First-principles data

formula & space group & method & remark & highest zone-center phonon frequency [cm⁻¹] \\
\hline
Au$_5$Pt & P4/mmm, No. 123 & DFT (PBEsol) & without LO-TO splitting & 165 \\